Calculated properties

LDA predicts that S_Sb⁰ (site 3 of 3) in a sheet of Sb6STe8 (30-atom cell) has a computed widest band gap in the vicinity of the Fermi level of 0.658 eV and a computed energy separation between the highest filled and lowest empty states of 0.000 eV.
r2SCAN predicts that La substituting for Gd in M-type GdTaO4 in C2/c (1 in 4) has a total magnetization of the cell of 21 μB and a largest atomic spin magnetic moment of 6.934 μB.
PBEsol gives RuCu8 in I4/mmm a bulk modulus B0 of 182 GPa.
r2SCAN gives the (11-20) surface plane of MgPbSSe in P-6m2, #187 (10.0 Å film) an ionization potential (IP) of 5.33 eV.
r2SCAN predicts that Sb_Pb (site 3 of 4) in Pb4SnSe2Te3 in Fmm2, #42 (1 in 12) (remark: doubtful) has a substitution energy of 1.77 eV.
PBEsol predicts that a slab model of the (100) surface of ScFeSi (about 10 Å thick (on the ordered crystal's own axes)) has an E_vac − EF of 4.30 eV.
PBEsol gives IrBi2 in C2/m, #12 a bulk modulus B0 of 52 GPa.
HLE16 predicts that InGaAs2 in Pmc21 has a computed widest band gap in the vicinity of the Fermi level of 0.223 eV and a computed energy separation between the highest filled and lowest empty states of 0.223 eV. Measurements on Ga0.5In0.5As (alloy, F-43m) find a band gap of 0.81 eV.
PBEsol predicts that the (10-10) surface plane of Zr3PdAu2Zn3 in P-62m, #189 (12.9 Å film) has an E_surf of 1.98 J m-2.
HSE06 predicts that Ba4SbS2 in Cmcm, #63 has a computed Eg of 0.00 eV.
r2SCAN gives a neutral Cu vacancy in a sheet of CuF3 (32-atom cell) a conduction band minimum below the vacuum level of 9.17 eV.
HISS predicts that a freestanding sheet of HfTaS2Se2 in C2/m, #12 (4 layers) has an electronic density of states near the Fermi level (within about 0.2 eV) of 0.328 states/eV per atom.
r2SCAN predicts that ordered Pd4Te0.5S0.5 in P-4, #81 has a bulk modulus B0 of 148 GPa.
r2SCAN+D3(BJ)-ATM predicts that the (11-20) surface plane of CdIn4Sb4S in R3m, #160 (6.8 Å film) has an E_surf of 0.51 J m-2.
PBEsol gives Ba6CaMg in I4/mmm, #139 a bulk modulus B0 of 10 GPa.
DSH gives chalcopyrite AgInS2 in I-42d, #122 a computed widest band gap in the vicinity of the Fermi level of 1.946 eV and a computed energy separation between the highest filled and lowest empty states of 1.946 eV. As measured, AgInS2 (I-42d) has a band gap of 1.9 eV (chalcopyrite, 298 K, low-temperature form).
r2SCAN gives V_Co⁰ (site 1 of 2) in Ti5Co4Pd in P4/mmm, #123 (40-atom cell) (remark: doubtful) an electronic density of states near the Fermi level (within about 0.4 eV) of 0.776 states/eV per atom and a total magnetization of the cell of 12.11 μB.
PBEsol gives Vac_W⁰ in V6WGe in Pm-3, #200 (32-atom cell, from the pure elements) a defect formation enthalpy ΔHf of 2.91 eV.
PBEsol gives the (100) surface plane of ScAuAg in P4/nmm, #129 (5.3 Å film) an E_vac − EF of 3.92 eV.
r2SCAN gives Sc4PdNi2Zn in R-3m, #166 an a-axis length of 4.571 angstrom and a c-axis length of 22.40 angstrom.
PET-OMat-S (machine-learned potential) predicts that CoNi7 in Fm-3m, #225 has an E_f of 0.01 eV atom⁻¹.
HSE06 gives SmZn2Al2 in I4/mmm, #139 (remark: not the ground state) a magnetic moment of 1.19 Bohr magnetons per atom.
r2SCAN+rVV10 predicts that HfNi7Mn8 in Cmmm, #65 (middle pair) (remark: doubtful: the cells may differ in a second way, such as a distortion that only some of them made, so their differences needn't come from the stated change) has an electronic density of states near the Fermi level (within about 0.4 eV) of 0.498 states/eV per atom, a spin polarisation near the Fermi level of -35.75 % and a binding energy Eb of the defect pair (negative for attraction) of -0.362 eV.
HSE06 predicts that I_Se in Cd4SSeTe2 in Amm2, #38 (1 in 4) (remark: doubtful: it includes the strain energy of another functional's geometry) has a substitution energy of 1.23 eV.
AM05 predicts that Mg2Ga2AlVS6Se2 in Cm, #8 has a computed Eg of 0.22 eV.
r2SCAN-L predicts that a neutral Mn vacancy in MnGeO3 in Cmcm (30-atom cell, from the pure elements) (remark: not the ground state; doubtful: it includes the strain energy of another functional's geometry) has a defect formation enthalpy ΔHf of 2.16 eV.
r2SCAN predicts that BaCu2Se2 in Pnma, #62 has an E_f of -1.05 eV atom⁻¹.
r2SCAN gives V_Rh⁰ (14-fold site) in Rh3In4 in R-3m, #166 (28-atom cell) an electronic density of states near the Fermi level (within about 0.4 eV) of 0.461 states/eV per atom.
vdW-DF2 predicts that In2GaAlP4 in Amm2, #38 has a computed widest band gap in the vicinity of the Fermi level of 0.469 eV and a computed energy separation between the highest filled and lowest empty states of 0.469 eV. Experiment gives Al0.25Ga0.25In0.5P (alloy, F-43m) a band gap of 2.25 eV (disordered alloy, at direct-indirect crossover composition).
HSE06 predicts that a slab model of the (11-20) surface of Sc2InS (about 9 Å thick (on the ordered crystal's own axes), with O for the outermost S) has an E_vac − EF of 2.93 eV.
r2SCAN predicts that Al_Cd in RbCdZrF7 in Cmcm, #63 (1 in 4) (remark: doubtful: the result may have an error that comes from the set-up or the analysis) has a ⟨dNN⟩ (dopant site, 7-fold coordination) of 1.992 angstrom.
PET-OMat-S (machine-learned potential) gives Zr3TiV8N4 in I4mm, #107 a shear modulus (VRH average) of 75.14 GPa, a VRH Young's modulus of 199.7 GPa, a highest Gamma-point phonon wavenumber of the calculated cell of 564.7 cm-1, a mixing energy relative to TiV2N and ZrV2N in the P4/nmm structure of 18.79 meV per atom, a νH of 0.329 and a longitudinal wave speed cL in a polycrystal of 6.825 km/s.